Calculated properties

1. gas-phase reaction CrF2 → CrF + F: r²SCAN-D4//PBE0-D3(BJ) bond dissociation enthalpy at 298 K 496.3 kJ/mol
2. gaseous HfCp(OMe)3, name: (cyclopentadienyl)trimethoxohafnium: binary-encounter-Bethe (BEB) theory on Hartree-Fock orbitals with an ωB97M-V threshold (remark: not checked against measurements; Hartree-Fock's electronic state may differ from DFT's) total electron-impact ionization cross section at 70 eV 26.8 Å², total electron-impact ionization cross section at 100 eV 26.6 Å², total electron-impact ionization cross section at 200 eV 21.7 Å², total electron-impact ionization cross section at 500 eV 13.0 Å², total electron-impact ionization cross section at 1000 eV 7.97 Å²
3. Al₀.₆₇Sc₀.₃₃N:Be (layered hexagonal, planarity enforced, Be = 12.5% of cations, compensating V_N = 4.17% of N sites), zero stress, one Al₂₆Sc₁₆Be₆N₄₆ special quasirandom structure (SQS): r²SCAN+rVV10 effective coordination number of Al 4.3, mean bond length of Al 1.951 Å, effective coordination number of Sc 4.6, mean bond length of Sc 2.099 Å, effective coordination number of Be 2.8, mean bond length of Be 1.778 Å
4. an O vacancy near the interface of amorphous Al2O3 on amorphous SiO2, 2.1 Å into the amorphous Al2O3 from interface 2, at a site bonded to 3 Al: HSE06 hybrid DFT (remark: one site in one model) net spin moment (charge state -1) 1 μB, shortest distance across the vacancy, Al-Al (charge state -1) 2.56 Å, largest Hirshfeld spin of one atom, on Al (charge state -1) 0.27 μB
5. surface decomposition of AlHCl₂* to AlHCl* + Cl* on the Al termination of Al₃Ta(110): r²SCAN+rVV10//rev-vdW-DF2 (remark: the same calculation in rev-vdW-DF2 missed its lab check; the top lies below the separated reactants or products) activation barrier from the adsorbed reactant 0.60 eV, energy of the transition state relative to the gas-phase reactant -1.78 eV
6. In-Zn-O in the amorphous phase (In:Zn at. ratio 1:5), Zn atom (bonded to 4 O; 3.99 Å from the defect) (the higher in coupling of 2 such) at interstitial H (charge -1; as H on metal; nearest metals Zn at 1.6 Å, Zn at 1.7 Å, Zn at 2.7 Å, Zn at 2.7 Å and Zn at 2.8 Å): HSE06 on r²SCAN geometries (remark: such values missed their lab check; a learned potential made the glass; usually not the lowest form at this charge) quadrupole coupling C_Q of ⁶⁷Zn 23.7 MHz
7. dissociation of adsorbed SiClF₂ into adsorbed SiClF and an adsorbed F atom on Si-terminated MnP-type RhSi(011) (axes b < a < c): optB88-vdW//rev-vdW-DF2 (remark: the same calculation in rev-vdW-DF2 missed its lab check) activation barrier from the adsorbed reactant 0.24 eV
8. NH₃ adsorbate on the clean (0001) surface of ruthenium, adsorbed without dissociation, 0.99/nm²: vdW-DF2 (remark: the same calculation in r2SCAN+rVV10 missed its lab check) adsorption energy (negative if bound) -0.90 eV